Task: estimate the DFT-r2SCAN result for Ru on C's site in C in Fd-3m (charge +1, 1 unpaired electron) (remark: rough, as its electronic state depends on the k-points).
Answer: nearest-neighbor Ru–C distance (4 C atoms) 1.83 Å